| compound | symmetry | case | functional | remark | substitution energy [eV] |
|---|---|---|---|---|---|
| Ga7AlN5As3 | P1 | Cd substituting for Ga (site 7 of 7), 1 in 14 | PBEsol | doubtful | -0.16 |
| cubic TiVWMn | F4̄3m | Mn-site Cr, 1 in 8 | r²SCAN-L | doubtful: it includes the strain energy of another functional's geometry | 0.41 |
| trigonal BaSr₂Ti₃O₉ | P3̄m1 | Ti-site Zr (site 1 of 2), 1 in 6 | PBEsol | - | -0.42 |
| tetragonal MgV₂O₄ | I4₁/amd | vanadium-site Co, 1 in 8 | HSE06 | doubtful: it includes the strain energy of another functional's geometry | 3.07 |
| triclinic BiSb₂GaTe₆ | P1 | Te-site As (site 2 of 6), 1 in 18 | LDA | doubtful: the cells may differ in a second way, such as a distortion that only some of them made, so their differences needn't come from the stated change | 0.63 |
| monoclinic KZrSe₂F | P2₁/m | Se-site S (5-fold site), 1 in 16 | r²SCAN+SOC | - | -0.33 |
| LaYNi4Ga2 | P-6m2 | Co substituting for Ni (next to 3 Ga, 1 La, 3 Ni and 3 Y), 1 in 16 | r²SCAN+rVV10 | - | 0.76 |
| orthorhombic manganese sulfide (MnS) | Cmc2₁ | S-site Cl, 1 in 16 | r2SCAN | doubtful: it includes the strain energy of another functional's geometry | 1.47 |
| HgZnSe2 | P-4m2 | Br substituting for Se, 1 in 16 | SevenNet-l3i5 (machine-learned potential) | - | -0.28 |
| AsSBr | P21/m | Ge substituting for As, 1 in 8 | rVV10 | - | 0.05 |
| tetragonal YZn₆Ga₂ | P4/mmm | Y-site Ti, 1 in 4 | r²SCAN+SOC | doubtful: it includes the strain energy of another functional's geometry | 2.22 |
| trigonal ordered Hf₀.₈Ti₀.₂S₂ | P3̄m1 | Ti-site Nb, 1 in 4 | vdW-DF2 | doubtful: it includes the strain energy of another functional's geometry | 1.03 |
| monoclinic CuCdAlTe₃ | Cm | Cu-site Hg, 1 in 6 | HSE06 | doubtful: it includes the strain energy of another functional's geometry | 1.46 |
| tetragonal ZrGaSe | P4/nmm | Se-site I, 1 in 8 | PBEsol | - | 1.24 |
| B2 PdAl | Pm3̄m | Al-site Nb, 1 in 16 | HSE06 | doubtful | 2.55 |
| chalcopyrite cadmium germanium phosphide | - | Ge-site B, 1 in 8 | PBEsol | - | 0.88 |
| Mg2C3 | C2/m | Li substituting for Mg, 1 in 24 | r2SCAN | - | 0.76 |
| tetragonal SrMg₄Ge₃ | P4/mmm | Sr-site Ba, 1 in 4 | r2SCAN | - | -0.19 |
| triclinic NbVMnSe₄ | P1 | Se-site Te (next to 1 Mn, 1 Nb and 2 V), 1 in 16 | PET-OMat-S (machine-learned potential) | - | 0.89 |
| trigonal HfNiAuAl | P3̄m1 | Hf-site Zr, 1 in 8 | r²SCAN+SOC | - | -0.11 |
| Ca2Co3O8 | C2/m | F substituting for O (site 1 of 3), 1 in 16 | r²SCAN+rVV10 | doubtful: it includes the strain energy of another functional's geometry | -1.29 |
| orthorhombic Ti₃S | Cmcm | S-site Cl, 1 in 6 | HSE06 | - | 2.70 |
| trigonal MgPb₃Sn₂S₆ | P3m1 | Pb-site Ag (site 1 of 3), 1 in 9 | LDA | doubtful: it includes the strain energy of another functional's geometry | 1.28 |
| tetragonal Ca₄AsBiO | I4mm | O-site F, 1 in 5 | PBEsol | - | 0.92 |
| monoclinic ScSb₃S₆ | P2₁/m | S-site Cl (site 4 of 6), 1 in 24 | HSE06+D3(BJ) | doubtful: it includes the strain energy of another functional's geometry | 0.53 |
| L12 TiPt₃ | - | Ti-site Sc, 1 in 8 | PET-OMat-S (machine-learned potential) | - | -1.02 |
| cubic Co₂AlGe | Fm3̄m | Al-site Si, 1 in 8 | r2SCAN | - | 0.41 |
| tetragonal NbNiAl₂ | P4/mmm | Al-site Si, 1 in 16 | SevenNet-0 (machine-learned potential) | - | -0.22 |
| tetragonal TiPtAl₅ | P4/mmm | Al-site Ge (12-fold site), 1 in 20 | HSE06 | - | 0.77 |
| BaSr4Zn | P4/mmm | Ga substituting for Zn, 1 in 4 | HSE06 | doubtful | -0.50 |
| tetragonal Hf₂TiInN | P4/mmm | Ti-site W, 1 in 6 | PBEsol | - | 1.68 |
| RuN2 | Pnnm | Cd substituting for Ru, 1 in 8 | HSE06 | - | 1.66 |